Calculated properties

formula	symmetry	case	theory	remark	result
Pb3SnSeTe3	R3m	-	PBEsol	doubtful	directionally averaged hole effective mass (harmonic mean) 0.081 mₑ
B-Ta$_{2}$O$_{5}$	-	uniaxial [100] strain of -4.5%, laterally clamped	PBEsol	doubtful	directionally averaged hole effective mass (harmonic mean) 4.001 mₑ
InVO4	I41/a	-	PBEsol	doubtful	directionally averaged hole effective mass (harmonic mean) 1.860 mₑ
C3H3N7S3	P-1	at 1.5 GPa	r2SCAN+rVV10	doubtful	directionally averaged hole effective mass (harmonic mean) 3.989 mₑ
Ba$_{4}$Ca$_{2}$SnGeTe$_{8}$	C2/m	under +4.5% shear between [001] and [010]	LDA	doubtful	directionally averaged hole effective mass (harmonic mean) 0.773 mₑ
SbNO	I2$_{1}$2$_{1}$2$_{1}$	-4.5% [001] uniaxial strain	PBEsol	-	directionally averaged hole effective mass (harmonic mean) 2.479 mₑ; strain energy per atom 1.642 meV per atom; tension-positive uniaxial stress -0.575 GPa
2H-AlP	-	(0001)-plane biaxial strain: -2.25%, cell clamped out of plane	LDA	-	directionally averaged hole effective mass (harmonic mean) 0.448 mₑ; strain energy per atom 14.92 meV per atom; average in-plane stress (tensile positive) -5.432 GPa
Ga$_{4}$Al$_{3}$P$_{6}$As	R3m	-	r2SCAN	-	directionally averaged hole effective mass (harmonic mean) 0.337 mₑ